First-principles data

Q: What does r²SCAN give for NbAl3 [I4/mmm] (D022 structure, under a constant hydrostatic pressure of 4 GPa, in tension along [001], other stresses relaxed, stress and strain counted from the hydrostatic state)?
A: The minimum eigenvalue of the acoustic tensor at 15% tensile strain is 39.7 GPa.

Task: estimate the r²SCAN result for InP [P63mc] (wurtzite structure, in shear on (0001) along [2-1-10], other stresses relaxed).
Answer: effective elastic constant of the slowest sound wave at shear strain γ = 28% 5.0 GPa

Q: What does r²SCAN give for TaN (tantalum nitride) [P-62m, No. 189] (ε-phase structure, in tension along [0001], other stresses relaxed)?
A: The minimum eigenvalue of the acoustic tensor at 17.5% tensile strain is 65.3 GPa.

Q: What does PBEsol give for Co [P63/mmc] (in uniaxial strain normal to (0001), lateral lattice held) (remark: past the first instability in PBEsol)?
A: The minimum eigenvalue of the acoustic tensor at 12% tensile strain is 39.5 GPa and the minimum eigenvalue of the acoustic tensor at 18% tensile strain is 17.3 GPa.

Q: What does r²SCAN give for CoSi2 (cobalt silicide) [Fm-3m, No. 225] (fluorite-type structure, in tension along [211], other stresses relaxed)?
A: The minimum eigenvalue of the acoustic tensor at 7.5% tensile strain is 28.0 GPa.

Q: What does r²SCAN give for HfSi2 (hafnium silicide) [Cmcm, No. 63] (C49 structure, axes c < a < b, in tension along [001], other stresses relaxed)?
A: The minimum eigenvalue of the acoustic tensor at 10% tensile strain is 49.5 GPa.

Task: estimate the r²SCAN result for CdTe [F-43m] (in compression along [110], other stresses relaxed) (remark: past the first instability in r2SCAN).
Answer: ρv² of the softest acoustic phonon as q → 0 (compressive strain ε = 12%) -0.6 GPa, ρv² of the softest acoustic phonon as q → 0 (compressive strain ε = 14%) -2.6 GPa and ρv² of the softest acoustic phonon as q → 0 (compressive strain ε = 22%) -11.0 GPa

Q: What does r²SCAN give for NiAl [Pm-3m] (in shear on (001) along [100], other stresses relaxed)?
A: The effective elastic constant of the slowest sound wave at shear strain γ = 14% is 15.3 GPa and the effective elastic constant of the slowest sound wave at shear strain γ = 17.5% is 6.6 GPa.

Task: estimate the r²SCAN result for Sn [I4_1/amd, No. 141] (white-tin-type structure, in tension along [001], other stresses relaxed) (remark: past the first instability in r2SCAN).
Answer: minimum eigenvalue of the acoustic tensor at 5% tensile strain -3.5 GPa, minimum eigenvalue of the acoustic tensor at 7.5% tensile strain -10.6 GPa and minimum eigenvalue of the acoustic tensor at 12.5% tensile strain -17.5 GPa

Task: estimate the r²SCAN result for Be [P63/mmc] (in tension along [10-10], other stresses relaxed).
Answer: minimum eigenvalue of the acoustic tensor at 17.5% tensile strain 11.1 GPa

Q: What does r²SCAN give for AlN (aluminum nitride) [F-43m, No. 216] (in tension along [100], other stresses relaxed)?
A: The minimum eigenvalue of the acoustic tensor at 15% tensile strain is 11.8 GPa and the minimum eigenvalue of the acoustic tensor at 20% tensile strain is 1.5 GPa.

Q: What does r²SCAN give for Hf [P6_3/mmc, No. 194] (in shear on (0001) along [1-100], other stresses relaxed)?
A: The effective elastic constant of the slowest sound wave at shear strain γ = 14% is 11.8 GPa.